Simulation summary

| crystal | space group | system | theory | remark | result |
|---|---|---|---|---|---|
| O_ad on free-standing ML 2H-WS$_{2}$ at 4% tensile biaxial strain | - | - | HSE06 | not checked against measurements | formation energy when neutral (from O2 gas) -0.30 eV |
| CoSi | P2$_{1}$3, no. 198 | Fe at the Si position (Fe$_{\mathrm{Si}}$) | RPBE | - | local magnetic moment of the Fe defect atom along the cell's 2.84 μB |